[r²SCAN] diamond-cubic C, migration of the copper interstitial, q=+1 (remark: The lowest form's or the saddle's largest moves, in the smaller cell and then in HSE06, add up to over 0.8 Å, so HSE06's value is less sure): 3D migration energy barrier Em = 0.04 eV
[HSE06 on a learned potential's paths] Ba2InAlO5 in P63/mmc, Ba migration by the interstitial mechanism, charge: 2, path: the easiest: migration energy = 0.57 eV
[HSE06] hexagonal La₂O₃, diffusion of lanthanum-site beryllium via lanthanum vacancies, q=-4 (remark: The guest and the vacancy have formal charges of one sign, so they may repel, and be kept together only by the definition; In earlier runs, with structures that HSE06 relaxed itself, its barrier was 0.81 eV, so r2SCAN's may not suit this or the later methods; this method missed its lab check): migration barrier in the (0 0 1) plane = 0.67 eV
[r²SCAN on a learned potential's paths] Cu7Ag in Fm-3m, Cu migration by the interstitial mechanism, path: the easiest: migration energy = 0.11 eV
[RPA+ on HSE06's orbitals] LiH, Li migration by the vacancy mechanism, rock-salt, charge -1: migration barrier for a nearest-neighbor hop of 2.83 Å = 0.53 eV
[r²SCAN] garnet Y₃Al₅O₁₂, migration of the nickel interstitial, q=0 (remark: this method missed its lab check): energy barrier for migration in three dimensions = 0.64 eV
[CCSD(T) embedded in RPA+] GaN, Al migration by the interstitial mechanism, wurtzite, charge +1 (remark: this method missed its lab check): migration barrier in the (0 0 1) plane = 1.49 eV
[RPA+ on r²SCAN's orbitals] rock-salt BaO, barium vacancy diffusion, q=-2 (remark: not checked against measurements): migration barrier for a nearest-neighbor hop of 3.92 Å = 1.47 eV
[r²SCAN] monoclinic HfO₂, diffusion of hafnium-site magnesium via hafnium vacancies, q=-6 (remark: The guest and the vacancy have formal charges of one sign, so they may repel, and be kept together only by the definition): migration energy along [0 0 1] = 2.11 eV, energy at the top of the highest solute-atom jump = 1.87 eV, upper bound to the energy barrier for 2D migration in the (1 0 0) plane = 2.46 eV, upper limit on E_mig for 3D diffusion = 3.42 eV
[HSE06] monoclinic ZrO₂, migration of the nitrogen interstitial, q=+3 (remark: this method missed its lab check): migration barrier in the (1 0 0) plane = 1.50 eV
[RPA+ on r²SCAN's orbitals] diamond-cubic Ge, migration of the hydrogen interstitial, q=+1: energy barrier for migration in three dimensions = 0.59 eV
[HSE06] InP, As migration by the vacancy mechanism, zinc-blende, on P's site, paired with a vacancy of P, charge -1 (remark: this method missed its lab check): energy barrier for migration in three dimensions = 2.18 eV
[CCSD(T) embedded in RPA+] rutile TiO₂, migration of the iron interstitial, q=+3, unpaired electrons: 3 (remark: The test that the top is a first-order saddle didn't settle; If the spin changes on the way, to 5 unpaired electrons, the barrier in r2SCAN could be as low as 0.20 eV; In HSE06 the form with 5 unpaired electrons is 0.30 eV lower, and its own barrier is 0.24 eV; this method missed its lab check): migration energy along the [0 0 1] direction = 0.70 eV
[r²SCAN] ordered zinc-blende InGaAs₂, migration of the hafnium interstitial, q=+2: migration barrier in the (0 0 1) plane = 1.11 eV, upper limit on E_mig for 3D diffusion = 1.41 eV
[RPA+ on HSE06's orbitals] ordered ferroelectric HfZrO₄, migration of the copper interstitial, q=+2, unpaired electrons: 1 (remark: this method missed its lab check): migration energy along the [1 0 0] direction = 1.95 eV
[r²SCAN] diamond-cubic Si, migration of the arsenic interstitial, q=-1: energy barrier for migration in three dimensions = 0.61 eV
[RPA+ on r²SCAN's orbitals] rutile GeO₂, migration of the lithium interstitial, q=+1 (remark: In this method r2SCAN's two structures are level within 0.03 eV, so they probably aren't its own minimum and saddle, and its own barrier may be higher; this method missed its lab check): migration energy along the [0 0 1] direction = 0.00 eV
[HSE06] 3C-SiC, migration of the sulfur interstitial, q=0 (remark: r2SCAN's barrier changed by +0.32 eV from the smaller supercell to the larger, so it may not be converged in the cell's size): 3D migration energy barrier Em = 1.39 eV
[HSE06] MoS2 in P63/mmc, N migration by the vacancy mechanism, bulk 2H, on S's site, paired with a vacancy of S, charge +1 (remark: In r2SCAN, at the highest saddle, a mostly empty level lies below the host's valence edge, so the defect may not quite hold this charge there): migration barrier in the (0 0 1) plane = 3.48 eV, energy at the top of the highest solute-atom jump = 3.48 eV
[HSE06] zinc-blende GaSb, migration of the argon interstitial, q=0: 3D migration energy barrier Em = 1.31 eV
[r²SCAN on a learned potential's paths] tetragonal Ta in P4₂/mnm, tantalum vacancy diffusion, path: the easiest: migration energy = 0.84 eV
[RPA+ on r²SCAN's orbitals] ordered crystalline InGaZnO₄, migration of the lithium interstitial, q=+1 (remark: this method missed its lab check): migration energy along the [0 1 0] direction = 0.34 eV
[HSE06] zircon-type HfSiO₄, migration of the lanthanum interstitial, q=+3: migration energy along [0 0 1] = 1.93 eV
[HSE06] zinc-blende BAs, migration of the magnesium interstitial, q=+2 (remark: this method missed its lab check): energy barrier for migration in three dimensions = 2.14 eV
[HSE06] θ-Al₂O₃, diffusion of oxygen-site carbon via oxygen vacancies, q=0 (remark: r2SCAN's barrier changed by +0.39 eV from the smaller supercell to the larger, so it may not be converged in the cell's size; r2SCAN's value in the smaller cell, where this and the later corrections are taken, differs from the larger cell's by 0.39 eV; this method missed its lab check): migration energy along the [0 1 0] direction = 3.32 eV
[RPA+ on HSE06's orbitals] rutile SnO₂, diffusion of oxygen-site chlorine via oxygen vacancies, q=+3 (remark: this method missed its lab check): energy barrier for migration in three dimensions = 1.87 eV
[r²SCAN on a learned potential's paths] vasilite (Pd₁₆S₇), sulfur vacancy diffusion, path: the easiest: migration energy = 0.51 eV
[HSE06] rhombohedral LaAlO₃, aluminum vacancy diffusion, q=-3 (remark: In 80 sites r2SCAN's value is 7.30 eV, so it may not be converged with the cell's size; r2SCAN's value in the smaller cell, where this and the later corrections are taken, differs from the larger cell's by 0.25 eV; not checked against measurements): migration barrier for a nearest-neighbor hop of 3.79 Å = 7.29 eV
[r²SCAN] rock-salt MgO, diffusion of magnesium-site cadmium via magnesium vacancies, q=-2 (remark: this method missed its lab check): energy barrier for migration in three dimensions = 2.07 eV
[r²SCAN] ZnTe, Hf migration by the interstitial mechanism, zinc-blende, charge +2 (remark: this method missed its lab check): energy barrier for migration in three dimensions = 0.93 eV
[r²SCAN] zinc-blende CdTe, migration of the copper interstitial, q=+1 (remark: this method missed its lab check): energy barrier for migration in three dimensions = 0.43 eV
[HSE06 on a learned potential's paths] CdZn₃Te₄ in P4̄3m, zinc vacancy diffusion, ion charge: 2, path: the easiest: migration energy = 1.32 eV